Compound & Theory & Remark & ΔE$_{ads}$ from the free atom (negative = exothermic) [eV] \\
\hline
individual Mo atom on the (111) surface of Pt & RPBE & the same calculation in r2SCAN+rVV10 missed its lab check on metal adatoms & -4.302 \\